DFT results

According to r²SCAN+rVV10, TiRhNi2 in I4/mmm (on the lattice of TiRhCu2) has a magnetic moment of 0.3 Bohr magnetons per atom.
At the WC level, TiFeB2 (titanium iron boride) in Amm2 shows a magnetic moment of 0.4 Bohr magnetons per atom.
At the hybrid DFT (HSE06) level, FeNiP (iron nickel phosphide) in P4/nmm (remark: doubtful) shows a magnetic moment of 0.5 Bohr magnetons per atom.
According to rev-vdW-DF2+SOC, intermetallic CrRh2Sn in I4/mmm (uniaxial strain ε = -2% along [110]) has a magnetic moment of 0.0 Bohr magnetons per atom.
According to PBEsol+SOC, intermetallic ErAuCu4 in F-43m has a magnetic moment of 0.4 Bohr magnetons per atom.
At the DFT-PBEsol level, LaLuFe2O6 (lanthanum lutetium iron oxide) in R32 shows a magnetic moment of 0.6 Bohr magnetons per atom.
According to WC, Ba2LaRuO6 (barium lanthanum ruthenium oxide) in P-1 (remark: not the ground state) has a magnetic moment of 0.3 Bohr magnetons per atom.
According to HSE03, V3FeO6 (vanadium iron oxide) in R3 has a magnetic moment of 1.1 Bohr magnetons per atom.
At the DFT-PBEsol level, UCdNAs in R-3m shows a magnetic moment of 0.2 Bohr magnetons per atom.
At the DFT (LDA) level, intermetallic ScZrCoZn in P4mm (+4.5% shear deformation between [001] and [100]) shows a magnetic moment of 0.0 Bohr magnetons per atom.
At the DFT (LDA) level, intermetallic Rh2Cu3 in R-3m shows a magnetic moment of 0.0 Bohr magnetons per atom.
At the HSEsol level, Co3NiFe4 in Im-3m shows a magnetic moment of 2.5 Bohr magnetons per atom.
At the AM05+U+SOC level, Gd2O3 (gadolinium oxide) in R-3c shows a magnetic moment of 2.8 Bohr magnetons per atom.
According to hybrid DFT (HSE06), LiFeF4 (lithium iron fluoride) in Cmmm (uniaxial strain ε = +1.6% along [100]) has a magnetic moment of 0.0 Bohr magnetons per atom.
At the DFT (r2SCAN) level, intermetallic Co2RhAl3 in P4/mmm shows a magnetic moment of 0.1 Bohr magnetons per atom.
According to hybrid DFT (HSE06), Ag2CoBr4 (silver cobalt bromide) in I-42m has a magnetic moment of 0.4 Bohr magnetons per atom.